RPBE//rev-vdW-DF2 run on Ru(10-11) with adsorbed C2H6 (remark: the same calculation in rev-vdW-DF2 missed its lab check) finished: chemisorption or physisorption energy (negative if bound) = 0.22 eV, formation energy relative to CH4(g) and H2(g) = 1.04 eV
rev-vdW-DF2 run on benzotriazole adsorbed on Ir(111), with a quarter layer of O in fcc hollows (2×2), adsorbed without dissociation, 0.98/nm² (remark: not checked against measurements) finished: E_slab+ads − E_slab − E_ads,free = -1.65 eV
r2SCAN+rVV10 run on bare W(110), reaction RuCp2 → Ru(C5H5)* + C5H5* (dissociative adsorption), 1.13 nm² cell (remark: this method missed its lab check on barriers; a lower path may exist; the saddle may be that of another motion) finished: transition-state energy relative to the adsorbed state = 0.93 eV, TS energy vs. separated reactants = -0.28 eV, ΔE‡_rev = 4.74 eV, energetic span δE, max(E_j − E_i) with state j after state i = 0.93 eV
PBE0-D4//rev-vdW-DF2 run on sublimation Al2(dmae)2(Me)4(s) → Al2(dmae)2(Me)4(g), molecular crystal, space group Pccn, 4 formula units per primitive cell, hypothetical packing copied from the In analogue (remark: the same calculation in rev-vdW-DF2 missed its lab check on differences between like compounds) finished: electronic energy change on sublimation (no vibrational terms) = 105.1 kJ mol⁻¹, sublimation enthalpy ΔH_sub at 298 K = 100.4 kJ mol⁻¹, van der Waals (D4) contribution to the static-lattice sublimation energy = 107.7 kJ mol⁻¹
r2SCAN+rVV10 run on freestanding (100)-oriented ZrO2 thin film 6 cation layers thick, cut from the ferroelectric orthorhombic Pca2_1 phase, c as the polar axis, uptake of 2 HCl per surface in a 26 Å² cell (remark: not checked against measurements) finished: mean cation–anion bond length in cation layer 1 (numbered from the surface, average of the two faces) = 2.184 Å, mean cation–anion bond length in cation layer 2 (numbered from the surface, average of the two faces) = 2.141 Å, mean cation–anion bond length in cation layer 3 (numbered from the surface, average of the two faces) = 2.144 Å
optB88-vdW//rev-vdW-DF2 run on the reaction MoCp(NO)* → Mo(NO)* + (Cp)* on Mo(321) (remark: the same calculation in rev-vdW-DF2 missed its lab check; DFT didn't follow the whole path) finished: activation barrier relative to the adsorbed reactant = 0.70 eV
ωB97X-D3(BJ) run on transition-state structure for vapor-phase formation of HfCl3 and SiCl(NH2)3 from HfCl4 and Si(NH2)3, doublet path; second reactant: a molecular model of a K centre, which is a threefold Si with an unpaired electron; surface modeled: silicon nitride (remark: another of the model's groups binds in the highest saddle, which may lie too low) finished: spin density summed over the first reactant's atoms = 0.65
HSE06 on r2SCAN geometries run on amorphous phase of In-Ga-Zn-O with 2:1:2 cation stoichiometry, O atom (bonded to 3 In; 1.67 Å from the defect) at interstitial H (charge -1; as a hydroxyl; nearest metals In at 2.6 Å, Zn at 2.7 Å, In at 2.7 Å, In at 2.7 Å and In at 2.8 Å) (remark: such values missed their lab check; a learned potential made the glass; it may ionize in a larger cell; metals trap two of the electrons, and in HSE06 such forms are almost never as stable as charge +1; includes a lasting rearrangement of the glass) finished: ¹⁷O NMR quadrupolar coupling parameter C_Q = 4.68 MHz
r2SCAN+rVV10 run on fluorine substituted for oxygen at the 180° domain wall on the (11-20) plane of LiNbO3 (space group R3c), for the Y wall, with a charge-+1 defect at (0.875, 0.25, 0.625) in rhombohedral coordinates of the non-polar parent and a wall defect density of 1 per 82 Å² (remark: not checked against measurements) finished: DW migration barrier, defect-free, same wall area = 0.212 eV
binary-encounter-Bethe (BEB) theory on Hartree-Fock orbitals with an ωB97M-V threshold run on gaseous Sb2, name: diantimony (remark: not checked against measurements) finished: peak value of the total electron ionisation cross-section Q_ion = 11.4 Å², peak position of the electron-impact ionization cross section = 42 eV
HSE06+rVV10 on r2SCAN+rVV10 geometries run on free-standing monolayer 1T-ZrS2 with two S vacancies, one in each face and as close as they can be, in-plane supercell, number of atoms = 46 (remark: the spin state depends on the k-mesh) finished: HOMO level (vacuum level = 0) = -5.25 eV, lowest unoccupied level relative to vacuum = -4.98 eV
r2SCAN-D4/SMD//B3LYP-D4 run on the aqueous cleavage of the Si-N bond of SiH-NH at a corner of the cage Si4(NH)6, whose other corners bear H (a cluster model of silicon nitride) by HF, 3 further explicit waters, etchant at 1 mol/L, an alternative to the lowest path found, direct path with no adduct (remark: this method missed its lab check; the vibrations don't confirm a saddle; ωB97M-V's Si-N barriers are far below those from measured etch rates) finished: ΔG‡ at 25 °C (maximum rise in G from the reactants or any prior minimum) = 18.6 kJ mol⁻¹